Computed values

## ThNbC2 (001) surface (space group Pnma, orthorhombic)
r2SCAN+rVV10 results
work function: 4.04 eV

## TiMoAs2 (10-13) surface (space group P-3m1, trigonal)
r²SCAN results
work function: 4.60 eV

## Sr3Sn5 (110) surface (space group Cmcm, orthorhombic)
r²SCAN results
work function: 3.23 eV

## HgBi2 (space group P-3m1), (01-11) surface
r²SCAN results
work function: 4.07 eV

## Sc6Al2O (331) surface (space group Fm-3m, cubic)
r²SCAN results
work function: 3.32 eV

## ScSe (space group P63/mmc), (10-10) surface
r²SCAN results
work function: 3.59 eV

## Mn6CoOs (131) surface (space group Cmmm, orthorhombic)
r²SCAN results
work function: 4.00 eV

## Zr6ON5 (space group C2/m), (131) surface
r²SCAN results
work function: 2.11 eV